r2SCAN meta-GGA predicts that the (101) surface of CaPdH2 (P4/mmm) has an E_vac − EF of 3.06 eV.
r2SCAN meta-GGA predicts that the (0001) hexagonal AuTmSi surface (P-6m2, No. 187) has an E_vac − EF of 2.53 eV.
r²SCAN+rVV10 gives the (11-20) NiAs-type nickel polonide surface (different surface termination, without spin polarization) an E_vac − EF of 4.46 eV.
r2SCAN meta-GGA predicts that the (201) CaBe2Ge2-type Pt2LaGe2 surface has an E_vac − EF of 3.74 eV.
r²SCAN+rVV10 gives the (101) tetragonal ZrAsS surface (P4/nmm, No. 129) an E_vac − EF of 4.70 eV.
r²SCAN+rVV10 predicts that the (001) monoclinic Th3AsO5 surface (C2/m, No. 12) has an E_vac − EF of 5.98 eV.
r²SCAN+rVV10 gives the (211) cubic Re2VTi surface (Fm-3m, No. 225) an E_vac − EF of 4.25 eV.
DFT (PBE) gives the (105) surface of Ir2AlB2 (I4/mmm) an E_vac − EF of 5.15 eV.
DFT (PBE) predicts that the (0001) surface of SrTh2Au2Si4 (P-6m2) has an E_vac − EF of 1.94 eV.
r2SCAN meta-GGA gives the (11-20) trigonal Al6ZnBeAs8 surface (P3m1, No. 156) an E_vac − EF of 5.51 eV.
r2SCAN meta-GGA gives the (001) orthorhombic RhSrGe surface (Pnma, No. 62) an E_vac − EF of 2.46 eV.
r²SCAN+rVV10 predicts that the (010) orthorhombic IrCe surface (Cmcm, No. 63) has an E_vac − EF of 2.98 eV.